Calculated properties

additional H adatom on Mo(321) already carrying 10.8 H atoms/nm², slab area 1.11 × 10⁻¹⁴ cm² per cell
functional: r2SCAN+rVV10//rev-vdW-DF2
remark: the same calculation in rev-vdW-DF2 missed its lab check on clean surfaces
formation energy (against H2(g)): -0.48 eV
change in adsorption energy from the clean surface (positive if weaker): 0.41 eV